Crystal & Symmetry & Method & Result \\
\hline
Ba$_2$CrF$_6$ (barium chromium fluoride) & Cmce & r2SCAN+U shifted to the HSE06 gap & direct absorption edge (α = 1 μm⁻¹) 4.18 eV; theoretical offset of the absorption onset above the band gap 0.08 eV; direct absorption edge (α = 10 μm⁻¹) 4.24 eV; absorption coefficient at 589 nm from direct transitions 0.00 per μm; ideal solar conversion efficiency of a 0.5 micron thick PV cell without phonon-assisted absorption 0.0 % \\
Rb$_5$AuO (rubidium gold oxide) & C2/c & r2SCAN meta-GGA & electronic DOS at the Fermi energy 0.38 per eV per atom \\